Calculated properties

When the reaction O-SiHCl2* + H2O2 → O-SiHCl(OOH)* + HCl (co-reactant's ligand exchange; following O-H* + SiHCl3 → O-SiHCl2* + HCl; the grafted Si is bonded to one O of the surface) on (101) surface of α-cristobalite SiO2 with 4.9 Q³ silanols per nm² (1.63 nm² supercell) is calculated with transition-state theory on RPBE//r2SCAN+rVV10 (remark: r2SCAN+rVV10 missed its lab check on barriers; a higher saddle may lie on the way), the log10 of the rate of crossing the barrier in s⁻¹ (from the gas at 1 Torr, per free site, 100 °C) is -10.9, the log10 of the rate of crossing the barrier in s⁻¹ (from the gas at 1 Torr, per free site, 200 °C) is -8.7, the log10 of the rate of crossing the barrier in s⁻¹ (from the gas at 1 Torr, per free site, 300 °C) is -7.3 and the log10 of the rate of crossing the barrier in s⁻¹ (from the gas at 1 Torr, per free site, 400 °C) is -6.3. We ran transition-state theory on HSE06-D3(BJ)//r2SCAN+rVV10 with a CCSD(T) cluster correction on the reaction SnH4(g) + H* → SnH3* + H2(g) (exchange with a surface group; the two bonds swap partners) at a surface Ge atom on H-terminated Ge(001)-(2×1) (2.56 nm² surface cell) (remark: not checked against measurements) and found that its log10 of the rate of crossing the barrier in s⁻¹ (from the gas at 1 Torr, per free site, 300 °C) is -12.6, its log10 of the rate of crossing the barrier in s⁻¹ (from the gas at 1 Torr, per free site, 400 °C) is -10.3, its log10 of the rate of crossing the barrier in s⁻¹ (from the gas at 1 Torr, per free site, 500 °C) is -8.5, its log10 of the rate constant of crossing the barrier in s⁻¹ (from the adsorbed state, 300 °C) is -5.7, its log10 of the rate constant of crossing the barrier in s⁻¹ (from the adsorbed state, 400 °C) is -3.1 and its log10 of the rate constant of crossing the barrier in s⁻¹ (from the adsorbed state, 500 °C) is -1.1. We ran transition-state theory on rev-vdW-DF2//r2SCAN+rVV10 on the reaction AsH3(g) → AsH2* + H* (dissociative adsorption; AsH2 goes to the Si atom and H to the Ge atom) at the two atoms of one dimer (bare Si and bare Ge) on clean Si0.5Ge0.5(001)-(2×1), coherently strained to the Si lattice constant (−2.0%) (2.36 nm² surface cell) (remark: r2SCAN+rVV10 missed its lab check on barriers; one random arrangement of the alloy) and found that its log10 of the rate of crossing the barrier in s⁻¹ (from the gas at 1 Torr, per free site, 400 °C) is 2.6, its log10 of the rate of crossing the barrier in s⁻¹ (from the gas at 1 Torr, per free site, 600 °C) is 2.6, its log10 of the rate of crossing the barrier in s⁻¹ (from the gas at 1 Torr, per free site, 800 °C) is 2.6, its log10 of the rate of crossing the barrier in s⁻¹ (from the gas at 1 Torr, per free site, 1000 °C) is 2.6, its log10 of the rate constant of crossing the barrier in s⁻¹ (from the adsorbed state, 400 °C) is 7.8 and its log10 of the rate constant of crossing the barrier in s⁻¹ (from the adsorbed state, 600 °C) is 8.8. When the reaction O-InCl2* + H2O → O-InCl(OH)* + HCl (co-reactant's ligand exchange; following O-H* + InCl3 → O-InCl2* + HCl; the grafted In is bonded to one O and two OH of the surface) on hydroxylated β-Ga2O3(010), with 5.8 terminal OH and 5.8 bridging OH per nm² (1.37 nm² cell) is calculated with transition-state theory on RPBE//r2SCAN+rVV10 (remark: r2SCAN+rVV10 missed its lab check on barriers; the barrier may be largely the molecule's release from another site), the log10 of the rate of crossing the barrier in s⁻¹ (from the gas at 1 Torr, per free site, 100 °C) is -7.8, the log10 of the rate of crossing the barrier in s⁻¹ (from the gas at 1 Torr, per free site, 200 °C) is -5.9, the log10 of the rate of crossing the barrier in s⁻¹ (from the gas at 1 Torr, per free site, 300 °C) is -4.6 and the log10 of the rate of crossing the barrier in s⁻¹ (from the gas at 1 Torr, per free site, 400 °C) is -3.6. We ran transition-state theory on RPBE//r2SCAN+rVV10 on the ligand transfer F* + SiFCl3 → Cl* + SiF2Cl2, which hands Cl to a top La atom (originally bonded to 9 F) on (0001) LaF3 (1.33 nm² surface cell) (remark: r2SCAN+rVV10 missed its lab check on barriers; a lower path may exist; other bonds change too) and found that its log10 of the rate of crossing the barrier in s⁻¹ (from the gas at 1 Torr, per free site, 150 °C) is -9.3, its log10 of the rate of crossing the barrier in s⁻¹ (from the gas at 1 Torr, per free site, 250 °C) is -7.4 and its log10 of the rate of crossing the barrier in s⁻¹ (from the gas at 1 Torr, per free site, 350 °C) is -6.1. We ran transition-state theory on ωB97M-V//r2SCAN+rVV10 on the etch step COF2(g) → COF (on 1 S) + F (on 1 Zn) (COF2 breaking its C-F bond) on zb-ZnS(110), bare (1.22 nm² surface cell) (remark: not checked against measurements; a lower path may exist) and found that its log10 of the rate of crossing the barrier in s⁻¹ (from the gas at 1 Torr, per free site, 25 °C) is -10.0, its log10 of the rate of crossing the barrier in s⁻¹ (from the gas at 1 Torr, per free site, 250 °C) is -5.3, its log10 of the rate of crossing the barrier in s⁻¹ (from the gas at 1 Torr, per free site, 600 °C) is -2.6, its log10 of the rate constant of crossing the barrier in s⁻¹ (from the adsorbed state, 25 °C) is -7.5, its log10 of the rate constant of crossing the barrier in s⁻¹ (from the adsorbed state, 250 °C) is 0.8 and its log10 of the rate constant of crossing the barrier in s⁻¹ (from the adsorbed state, 600 °C) is 5.2. When the reaction O-H* + BMe3 → O-BMe2* + CH4 (first ligand exchange) on hydroxylated α-Al2O3(0001), with 15.3 bridging OH per nm² (1.37 nm² cell) is calculated with transition-state theory on RPBE//r2SCAN+rVV10 (remark: r2SCAN+rVV10 missed its lab check on barriers), the log10 of the rate of crossing the barrier in s⁻¹ (from the gas at 1 Torr, per free site, 100 °C) is -30.6, the log10 of the rate of crossing the barrier in s⁻¹ (from the gas at 1 Torr, per free site, 200 °C) is -24.4, the log10 of the rate of crossing the barrier in s⁻¹ (from the gas at 1 Torr, per free site, 300 °C) is -20.3 and the log10 of the rate of crossing the barrier in s⁻¹ (from the gas at 1 Torr, per free site, 400 °C) is -17.4. When the reaction OH* + EtOH → OEt* + H2O (surface group's replacement) on hydroxylated anatase TiO2(001), with 4.7 terminal OH per nm² (1.28 nm² cell) is calculated with transition-state theory on RPBE//r2SCAN+rVV10 (remark: not checked against measurements), the log10 of the rate of crossing the barrier in s⁻¹ (from the gas at 1 Torr, per free site, 100 °C) is -9.1, the log10 of the rate of crossing the barrier in s⁻¹ (from the gas at 1 Torr, per free site, 200 °C) is -7.1, the log10 of the rate of crossing the barrier in s⁻¹ (from the gas at 1 Torr, per free site, 300 °C) is -5.7, the log10 of the rate of crossing the barrier in s⁻¹ (from the gas at 1 Torr, per free site, 400 °C) is -4.7, the log10 of the rate constant of crossing the barrier in s⁻¹ (from the adsorbed state, 100 °C) is -0.6 and the log10 of the rate constant of crossing the barrier in s⁻¹ (from the adsorbed state, 200 °C) is 2.2. We ran transition-state theory on rev-vdW-DF2//r2SCAN+rVV10 on the etch step *ZnF + HF(g) → *ZnF-F + H (on 1 O), where F is shared with Zn (HF splitting its H-F bond; once the site has reacted with 1 HF) on pristine (10-10) facet of hexagonal wurtzite ZnO (1.34 nm² surface cell) (remark: not checked against measurements; a barrierless path may exist; a higher saddle may lie on the way; a lower path may exist) and found that its log10 of the rate of crossing the barrier in s⁻¹ (from the gas at 1 Torr, per free site, 600 °C) is 4.6, its log10 of the rate constant of crossing the barrier in s⁻¹ (from the adsorbed state, 25 °C) is 2.3, its log10 of the rate constant of crossing the barrier in s⁻¹ (from the adsorbed state, 250 °C) is 6.8 and its log10 of the rate constant of crossing the barrier in s⁻¹ (from the adsorbed state, 600 °C) is 9.3. We ran transition-state theory on HSE06-D3(BJ)//r2SCAN+rVV10 with a CCSD(T) cluster correction on the etch step (*C)2(*CH)CH + HF(g) → (*C)2CHF + *CH2 (HF breaking the C-C dimer bond) on diamond(100)(2×1) with a single H on every dimer atom (1.01 nm² surface cell) (remark: r2SCAN+rVV10 missed its lab check on barriers) and found that its log10 of the rate of crossing the barrier in s⁻¹ (from the gas at 1 Torr, per free site, 25 °C) is -49.6, its log10 of the rate of crossing the barrier in s⁻¹ (from the gas at 1 Torr, per free site, 250 °C) is -26.8, its log10 of the rate of crossing the barrier in s⁻¹ (from the gas at 1 Torr, per free site, 600 °C) is -14.5 and its log10 of the rate constant of crossing the barrier in s⁻¹ (from the adsorbed state, 25 °C) is -42.8. We ran transition-state theory on RPBE//r2SCAN+rVV10 on the ligand transfer F* + SiBr4 → Br* + SiFBr3, which hands Br to a top Li atom (originally bonded to 5 F) on LiF(100) (1.18 nm² cell) (remark: r2SCAN+rVV10 missed its lab check on barriers; the saddle may be that of another motion) and found that its log10 of the rate of crossing the barrier in s⁻¹ (from the gas at 1 Torr, per free site, 150 °C) is -16.2, its log10 of the rate of crossing the barrier in s⁻¹ (from the gas at 1 Torr, per free site, 250 °C) is -13.0 and its log10 of the rate of crossing the barrier in s⁻¹ (from the gas at 1 Torr, per free site, 350 °C) is -10.8. We ran transition-state theory on r2SCAN+rVV10 on the reaction H(g) + CH3* → CH2* + H2(g) (abstraction by a radical) at a surface Si atom on 4H-SiC(0001) with all other sites capped by H (H bonded to a neighbouring Si, A = 0.98 nm² per cell) (remark: this method missed its lab check on barriers) and found that its log10 of the rate of crossing the barrier in s⁻¹ (from the gas at 1 Torr, per free site, 1100 °C) is 4.5, its log10 of the rate of crossing the barrier in s⁻¹ (from the gas at 1 Torr, per free site, 1350 °C) is 4.6 and its log10 of the rate of crossing the barrier in s⁻¹ (from the gas at 1 Torr, per free site, 1600 °C) is 4.7. When the ligand transfer F* + In(CH3)3 → CH3* + InF(CH3)2, which hands CH3 to a top Si atom (originally bonded to 3 N and 1 F) on β-Si3N4(0001) slab whose surface carries 6.0 F atoms and 6.0 NH species per nm² (1.50 nm² surface cell) is calculated with transition-state theory on ωB97M-V//r2SCAN+rVV10 (remark: r2SCAN+rVV10 missed its lab check on barriers; a higher saddle may lie on the way), the log10 of the rate of crossing the barrier in s⁻¹ (from the gas at 1 Torr, per free site, 150 °C) is -17.1, the log10 of the rate of crossing the barrier in s⁻¹ (from the gas at 1 Torr, per free site, 250 °C) is -14.1, the log10 of the rate of crossing the barrier in s⁻¹ (from the gas at 1 Torr, per free site, 350 °C) is -12.0, the log10 of the rate constant of crossing the barrier in s⁻¹ (from the adsorbed state, 150 °C) is -11.0, the log10 of the rate constant of crossing the barrier in s⁻¹ (from the adsorbed state, 250 °C) is -6.8 and the log10 of the rate constant of crossing the barrier in s⁻¹ (from the adsorbed state, 350 °C) is -4.0. When the reaction SiH2Cl2(g) + H* → SiH2Cl* + HCl(g) (exchange with a surface group; the molecule's Si atom gives one of its own H atoms to the leaving group, and takes the surface's) at a surface Sn atom next to Ge on H-terminated Ge(001)-(2×1) (2.56 nm² surface cell) is calculated with transition-state theory on r2SCAN+rVV10 (remark: not checked against measurements), the log10 of the rate of crossing the barrier in s⁻¹ (from the gas at 1 Torr, per free site, 300 °C) is -9.0, the log10 of the rate of crossing the barrier in s⁻¹ (from the gas at 1 Torr, per free site, 400 °C) is -7.2, the log10 of the rate of crossing the barrier in s⁻¹ (from the gas at 1 Torr, per free site, 500 °C) is -5.9, the log10 of the rate constant of crossing the barrier in s⁻¹ (from the adsorbed state, 300 °C) is 0.0, the log10 of the rate constant of crossing the barrier in s⁻¹ (from the adsorbed state, 400 °C) is 2.0 and the log10 of the rate constant of crossing the barrier in s⁻¹ (from the adsorbed state, 500 °C) is 3.5. When the reaction O-TiCl3* + H2O → O-TiCl2(OH)* + HCl (co-reactant's ligand exchange; following O-H* + TiCl4 → O-TiCl3* + HCl; the grafted Ti is bonded to two O and one OH of the surface) on a-Ta2O5 (4.7 OH/nm²) (1.27 nm² supercell) is calculated with transition-state theory on rev-vdW-DF2//r2SCAN+rVV10 (remark: r2SCAN+rVV10 missed its lab check on barriers; a higher saddle may lie on the way; one patch of a glass that a learned potential made; the barrier may be largely the molecule's release from another site; the products lie above the transition state), the log10 of the rate of crossing the barrier in s⁻¹ (from the gas at 1 Torr, per free site, 100 °C) is 0.1, the log10 of the rate of crossing the barrier in s⁻¹ (from the gas at 1 Torr, per free site, 200 °C) is 0.5, the log10 of the rate of crossing the barrier in s⁻¹ (from the gas at 1 Torr, per free site, 300 °C) is 0.8, the log10 of the rate of crossing the barrier in s⁻¹ (from the gas at 1 Torr, per free site, 400 °C) is 1.1, the log10 of the rate constant of crossing the barrier in s⁻¹ (from the adsorbed state, 100 °C) is 0.5 and the log10 of the rate constant of crossing the barrier in s⁻¹ (from the adsorbed state, 200 °C) is 3.0. When the reaction SiH4(g) → SiH3* + H* (dissociative adsorption; SiH3 goes to the Sb atom and H to the In atom) at two bonded surface atoms (bare In and bare Sb) on InSb(110) surface without adsorbates (1.80 nm² surface cell) is calculated with transition-state theory on ωB97M-V//r2SCAN+rVV10 (remark: r2SCAN+rVV10 missed its lab check on barriers), the log10 of the rate of crossing the barrier in s⁻¹ (from the gas at 1 Torr, per free site, 300 °C) is -8.0, the log10 of the rate of crossing the barrier in s⁻¹ (from the gas at 1 Torr, per free site, 400 °C) is -6.3, the log10 of the rate of crossing the barrier in s⁻¹ (from the gas at 1 Torr, per free site, 500 °C) is -5.1, the log10 of the rate constant of crossing the barrier in s⁻¹ (from the adsorbed state, 300 °C) is -1.7, the log10 of the rate constant of crossing the barrier in s⁻¹ (from the adsorbed state, 400 °C) is 0.3 and the log10 of the rate constant of crossing the barrier in s⁻¹ (from the adsorbed state, 500 °C) is 1.8. When the etch step *GaF + HF(g) → *GaF-F + H (on 1 Sb), where F is shared with Ga (HF splitting its H-F bond; once the site has reacted with 1 HF) on bare (110)-oriented GaSb substrate (1.58 nm² surface cell) is calculated with transition-state theory on HSE06-D3(BJ)//r2SCAN+rVV10 (remark: not checked against measurements), the log10 of the rate of crossing the barrier in s⁻¹ (from the gas at 1 Torr, per free site, 250 °C) is 2.8, the log10 of the rate of crossing the barrier in s⁻¹ (from the gas at 1 Torr, per free site, 600 °C) is 2.8, the log10 of the rate constant of crossing the barrier in s⁻¹ (from the adsorbed state, 25 °C) is 2.1, the log10 of the rate constant of crossing the barrier in s⁻¹ (from the adsorbed state, 250 °C) is 6.7 and the log10 of the rate constant of crossing the barrier in s⁻¹ (from the adsorbed state, 600 °C) is 9.2. When the etch step *AsH + HBr(g) → Br (on 1 In) + *AsH-H (HBr splitting its H-Br bond; once the site has reacted with 1 HBr) on bare (110)-oriented In0.5Ga0.5As substrate (1.46 nm² surface cell) is calculated with transition-state theory on RPBE//r2SCAN+rVV10 (remark: not checked against measurements; a barrierless path may exist; a lower path may exist; the alloy is an ordered stand-in), the log10 of the rate of crossing the barrier in s⁻¹ (from the gas at 1 Torr, per free site, 250 °C) is -2.7, the log10 of the rate of crossing the barrier in s⁻¹ (from the gas at 1 Torr, per free site, 600 °C) is -0.2 and the log10 of the rate constant of crossing the barrier in s⁻¹ (from the adsorbed state, 25 °C) is 0.8. We ran transition-state theory on ωB97M-V//r2SCAN+rVV10 on the reaction Zn(CH3)2(g) → ZnCH3* + CH3* (dissociative adsorption; ZnCH3 goes to the As atom and CH3 to the Ga atom) at two top atoms that face each other across a trough (bare Ga and bare As) on GaAs(110) surface without adsorbates (1.35 nm² surface cell) (remark: r2SCAN+rVV10 missed its lab check on barriers) and found that its log10 of the rate of crossing the barrier in s⁻¹ (from the gas at 1 Torr, per free site, 700 °C) is 4.5, its log10 of the rate constant of crossing the barrier in s⁻¹ (from the adsorbed state, 400 °C) is 11.8, its log10 of the rate constant of crossing the barrier in s⁻¹ (from the adsorbed state, 550 °C) is 11.9 and its log10 of the rate constant of crossing the barrier in s⁻¹ (from the adsorbed state, 700 °C) is 12.0. When the reaction SiH4(g) + NH2* → NH(SiH3)* + H2(g) (exchange with a surface group; the two bonds swap partners) at a surface Al atom on otherwise unpassivated AlN(10-10) surface (H bonded to a neighbouring N, A = 1.23 nm² per cell) is calculated with transition-state theory on RPBE//r2SCAN+rVV10 (remark: not checked against measurements; other bonds change too), the log10 of the rate of crossing the barrier in s⁻¹ (from the gas at 1 Torr, per free site, 1100 °C) is -4.2, the log10 of the rate of crossing the barrier in s⁻¹ (from the gas at 1 Torr, per free site, 1350 °C) is -3.2 and the log10 of the rate of crossing the barrier in s⁻¹ (from the gas at 1 Torr, per free site, 1600 °C) is -2.4. We ran transition-state theory on RPBE//r2SCAN+rVV10 on the reaction O-H* + SnCl4 → O-SnCl3* + HCl (first ligand exchange) on monoclinic HfO2(-111) hydroxylated to 2.3 terminal OH/nm² and 2.3 bridging OH/nm² (1.31 nm² supercell) (remark: r2SCAN+rVV10 missed its lab check on barriers; a lower path may exist) and found that its log10 of the rate of crossing the barrier in s⁻¹ (from the gas at 1 Torr, per free site, 400 °C) is -8.7. When the etch step (*Si)2(*SiI)SiI + H2O(g) → (*Si)2SiI(OH) + *SiHI (H2O breaking the Si-Si dimer bond) on Si(100)-2×1 with the dangling bond of every dimer atom saturated by one I (1.18 nm² surface cell) is calculated with transition-state theory on HSE06-D3(BJ)//r2SCAN+rVV10 (remark: r2SCAN+rVV10 missed its lab check on barriers; a higher saddle may lie on the way; a lower path may exist; includes the strain of a crowded layer), the log10 of the rate of crossing the barrier in s⁻¹ (from the gas at 1 Torr, per free site, 25 °C) is -33.5, the log10 of the rate of crossing the barrier in s⁻¹ (from the gas at 1 Torr, per free site, 250 °C) is -18.1, the log10 of the rate of crossing the barrier in s⁻¹ (from the gas at 1 Torr, per free site, 600 °C) is -9.8, the log10 of the rate constant of crossing the barrier in s⁻¹ (from the adsorbed state, 25 °C) is -27.6 and the log10 of the rate constant of crossing the barrier in s⁻¹ (from the adsorbed state, 250 °C) is -11.4. When the etch step NF3(g) → 3 F (each on 1 Ga) + N (on 1 N), which frees N2, with the surface's Ga-N formed, and Ga-N and Ga-N parted (NF3 breaking its N-F bond) on bare (10-10)-oriented GaN substrate (0.99 nm² surface cell) is calculated with transition-state theory on RPBE//r2SCAN+rVV10 (remark: not checked against measurements), the log10 of the rate of crossing the barrier in s⁻¹ (from the gas at 1 Torr, per free site, 25 °C) is -3.3, the log10 of the rate of crossing the barrier in s⁻¹ (from the gas at 1 Torr, per free site, 250 °C) is -0.8 and the log10 of the rate of crossing the barrier in s⁻¹ (from the gas at 1 Torr, per free site, 600 °C) is 0.7. We ran transition-state theory on RPBE//r2SCAN+rVV10 on the ligand transfer F* + B(CH3)3 → CH3* + BF(CH3)2, which hands CH3 to a top Al atom (originally bonded to 5 F) on (11-20) surface of α-AlF3 (1.39 nm² surface cell) (remark: r2SCAN+rVV10 missed its lab check on barriers) and found that its log10 of the rate of crossing the barrier in s⁻¹ (from the gas at 1 Torr, per free site, 150 °C) is -9.8, its log10 of the rate of crossing the barrier in s⁻¹ (from the gas at 1 Torr, per free site, 250 °C) is -8.0 and its log10 of the rate of crossing the barrier in s⁻¹ (from the gas at 1 Torr, per free site, 350 °C) is -6.7.